## diamond cubic Si, iron at an interstitial site neighboring a gallium substitutional, charge 0, spin 3/2, about C3v symmetry, nucleus: Fe with 9 Si at 2.44 to 2.80 Å and 1 Ga at 2.49 Å, part of the defect and with the most spin
HSE results
net spin on the atom (in its Voronoi cell): 2.799 electrons
net s spin on the atom (in its PAW sphere): 0.017 electrons
net p spin on the atom (in its PAW sphere): 0.017 electrons
net d spin on the atom (in its PAW sphere): 2.727 electrons